First-principles data

amorphous 1:2:1 indium-gallium-zinc oxide, O atom (bonded to 1 In and 3 Zn; 3.61 Å from the defect) at an O vacancy holding two H (charge 0; as two H on metals; the missing O was bonded to 2 Ga and 1 Zn; nearest metals Ga at 1.7 Å, Zn at 2.6 Å, Ga at 2.6 Å, Ga at 3.1 Å and Ga at 3.1 Å); r²SCAN (remark: such values missed their lab check; a learned potential made the glass; includes a lasting rearrangement of the glass); ¹⁷O C_Q: -2.21 MHz; quadrupole asymmetry parameter η: 0.57